α-cristobalite SiO₂(101) slab with 4.9 single Si–OH groups per square nanometer of surface, reaction O-SiMeCl2* + NH3 → O-SiMeCl(NH2)* + HCl (co-reactant's ligand exchange; following O-H* + SiMeCl3 → O-SiMeCl2* + HCl; the grafted Si is bonded to one O of the surface), 1.63 nm² surface cell
functional: HSE06-D3(BJ)//r2SCAN+rVV10
computed gap of the thin slab with its surface states (before the step): 7.64 eV
highest occupied level of the slab (before the step, relative to vacuum): -8.87 eV
lowest unoccupied level of the slab (before the step, relative to vacuum): -1.22 eV
computed gap of the thin slab with its surface states (after the step, with any gaseous product gone): 6.90 eV
highest occupied level of the slab (after the step, with any gaseous product gone, relative to vacuum): -8.12 eV
lowest unoccupied level of the slab (after the step, with any gaseous product gone, relative to vacuum): -1.22 eV

(110)-oriented silicon in which every top surface atom carries one H atom, etch step (*Si)(*SiH)2SiH → the surface without it + SiH2(g) (SiH2 leaving, with its neighbour's H), 1.25 nm² supercell
functional: r2SCAN+rVV10
remark: its k-points omit Γ, so the gap may be too wide
computed gap of the thin slab with its surface states (before the step): 2.07 eV

bare Ge(111), with adatoms and rest atoms (2×2), etch step ClF3(g) → ClF (near the surface, with no covalent bond to it) + 2 F (each on 1 Ge) (ClF3 breaking its Cl-F bond), 1.66 nm² supercell
functional: HSE06-D3(BJ)//r2SCAN+rVV10
remark: its k-points omit Γ, so the gap may be too wide
computed gap of the thin slab with its surface states (before the step): 0.86 eV
highest occupied level of the slab (before the step, relative to vacuum): -4.87 eV
lowest unoccupied level of the slab (before the step, relative to vacuum): -4.01 eV
computed gap of the thin slab with its surface states (with the products adsorbed): 0.81 eV